Calculated properties

According to r²SCAN+rVV10, H2O adsorbed on a full inhibitor layer of methanethiol (bound by MeSH + OH* → CH3S* + H2O; 3.3 per nm²) on amorphous HfO2 with 6.7 OH/nm² (1.19 nm² periodic slab model) (remark: one patch of a glass that a learned potential made) has a closest approach of the molecule's O to any surface Hf atom of 2.31 angstrom, a closest approach of the molecule's H to any surface S atom of 2.11 angstrom, a maximum relative elongation of the molecule's O–H bonds on adsorption of 4 % and a net QTAIM (Bader) charge of the adsorbed species of -0.04 e.